Simulation summary

Crystal, Symmetry, Functional, Remark, "Energy of mixing ΔE_mix (reference states: LuZnPO and YZnPO, both in space group R-3m) [meV per atom]"
monoclinic Y3LuZn4P4O4, Pm, vdW-DF2, doubtful: it includes the strain energy of another functional's geometry, 0.073
monoclinic YLuZn2P2O2, P2/m, HSE, doubtful: it includes the strain energy of another functional's geometry, 0.261